trigonal iron nickel telluride FeNiTe (P$\bar{3}$m1, trigonal), 2D slab, 1-layer | LDA | work function: 4.2 eV
A15 V$_{3}$Pt, Pb replacing Pt, site fraction 1/8 | PBEsol | density of states within about 0.4 eV of the Fermi level: 1.183 states/eV per atom
trigonal Mg$_{2}$MnPd$_{3}$ intermetallic (P$\bar{3}$m1, trigonal), (10$\bar{1}$0) facet, 7.6 Å thick film | HSE06 (remark: not the ground state) | calculated band gap: 0.0 eV
chalcopyrite ZnSnN$_{2}$, (110) facet, 10.0 Å thick film | MVS | calculated band gap: 0.9 eV